compound; system; method; remark; result
dissociation of adsorbed Rh(cyclo[CCHCHCHCH])(CO)₂ into Rh(CO)₂* and cyclo[CCHCHCHCH]* on Rh(100); -; harmonic transition-state theory on rev-vdW-DF2; "this method missed its lab check on barriers; an adsorbate's ring lies on the surface, and has nearly left its metal"; "log10(k_1/s⁻¹), forward step, T = 200 °C 5.6; log10(k_1/s⁻¹), forward step, T = 300 °C 6.9; log10(k_1/s⁻¹), forward step, T = 400 °C 7.7"
CH₃CH₂OH* → CH₃CHOH* + H* on Mo(110) precovered with 10.7 CO/nm²; periodic surface cell of 1.12 square nanometres; harmonic transition-state theory on optB88-vdW//rev-vdW-DF2; the same calculation in rev-vdW-DF2 missed its lab check on clean surfaces' barriers; "log10(k_1/s⁻¹), forward step, T = 200 °C -0.1; log10(k_1/s⁻¹), forward step, T = 300 °C 2.1; log10(k_1/s⁻¹), forward step, T = 400 °C 3.6; log₁₀ of the reaction probability per gas-surface collision at 300 °C, without blocking by the layer -12.6"
the reaction CH3CH2I* → C2H5* + I* on Ru(0001) precovered with 1.9 (Cp) per nm²; 1.59 nm² cell; harmonic transition-state theory on RPBE//rev-vdW-DF2; further bonds break past the saddle; "log10(k_1/s⁻¹), forward step, T = 200 °C 11.9; log10(k_1/s⁻¹), forward step, T = 300 °C 12.1; log10(k_1/s⁻¹), forward step, T = 400 °C 12.2; log10 of the reverse rate constant in s⁻¹ at 300 °C, per site at unit coverages 2.5"